First-principles data

Q: What does PBEsol give for tetragonal Ti$_{2}$FePdSb$_{2}$ in No. 122 (at 2.5 GPa)?
A: The mean atomic volume is 17.5 Å³/atom.

Task: estimate the HSE06+D3 result for tetragonal CHN (at 2 GPa).
Answer: mean atomic volume 11.4 Å³/atom

Task: estimate the PBEsol result for orthorhombic AgZnCdTlS$_{4}$ in No. 40.
Answer: mean atomic volume 23.3 Å³/atom

Task: estimate the MACE-MPA-0+D3(BJ) (machine-learned potential) result for tetragonal CsAuSe$_{2}$ in No. 127 (at 1.5 GPa).
Answer: mean atomic volume 30.4 Å³/atom

Q: What does EAM (force field) give for trigonal Ti$_{3}$MoPd$_{2}$ in No. 164 (at 4 GPa)?
A: The mean atomic volume is 16.5 Å³/atom.

Q: What does PET-OMat-S (machine-learned potential) give for tetragonal LiZrPdAl in No. 129?
A: The mean atomic volume is 16.4 Å³/atom.

Task: estimate the rVV10 result for orthorhombic Si$_{2}$C$_{3}$ in No. 74 (+0.8% biaxial strain in the (010) plane).
Answer: mean atomic volume 11.6 Å³/atom

Task: estimate the BEEF-vdW result for monoclinic InSb$_{3}$STe$_{5}$ in No. 8.
Answer: mean atomic volume 33.5 Å³/atom